Simulation summary

With r2SCAN, we obtain for K2BaSrI6 in R3 a static relative permittivity of 5.7. With PBEsol, we obtain for ilmenite SnCdO3 (uniaxial [11-20] strain of -0.75%) (remark: doubtful) a static relative permittivity of 12.7. With PBEsol, we obtain for CaRbH2F in P4/mmm, #123 (uniaxial [100] strain of +0.8%) a static relative permittivity of 13.1. Calculations on AgAsN2 in I-42d with r2SCAN (remark: doubtful) yield a static relative permittivity of 12.2. With PBEsol, we obtain for LiZn2InSe4 in I-42m a static relative permittivity of 9.9. With PBEsol, we obtain for SrPbCdO2ICl in Cm (on the lattice of CaPbCdO2ICl) a static relative permittivity of 15.4. With PBEsol, we obtain for CuBTeSe in Cc, #9 (remark: doubtful) a static relative permittivity of 11.9. With PBEsol, we obtain for Li2K2SeTe in P4mm, #99 (uniaxial [110] strain of +1.2%) a static relative permittivity of 8.9. With r²SCAN+D3(BJ)-ATM, we obtain for Sn2CdMgP4 in I-4, #82 a static relative permittivity of 11.7. Calculations on hexagonal La2O3 (uniaxial [1-100] strain of -0.75%) with PBEsol yield a static relative permittivity of 26.4. Experimentally, unstrained La2O3 (P-3m1) has a static permittivity of 30 (approximate). With r²SCAN+D3(BJ), we obtain for AgCuSc2S4 in I-42m a static relative permittivity of 9.8. With r2SCAN, we obtain for Na2AgBr3 in Immm (on the lattice of Na2AgCl3) a static relative permittivity of 5.9. With PBEsol, we obtain for Cs5K3S2Se2 in Cm (-1.2% uniaxial strain along [100]) a static relative permittivity of 7.1. Calculations on SnSr2O2S2 in C2/m, #12 with r2SCAN yield a static relative permittivity of 17.4. Calculations on TlSrO6I in P312, #149 with PBEsol yield a static relative permittivity of 11.8. Calculations on delafossite CuScO2 in R-3m, #166 ([1-100] axis strained by -2.4%, remaining dimensions unchanged) with PBEsol yield a static relative permittivity of 13.1.